According to r2SCAN+rVV10, Cs3MnS3 in Cmce has a volume of 33.5 Å³ per atom.
At the r2SCAN level, Ag6F12Rh in R-3 shows a bulk over shear modulus of 5.14, a longitudinal sound speed of 3.72 km/s, a transverse sound speed of 1.46 km/s, a mean sound speed of 1.66 km/s, a Debye temperature of 202 K and a minimum lattice thermal conductivity of 0.62 W/(m K).